Calculated properties

Pd₂Cu₅Ga (P4/mmm) | r2SCAN | volume per atom 12.7 Å^3/atom
Al2VO5 (Cmcm) | r2SCAN | calculated band gap 0.21 eV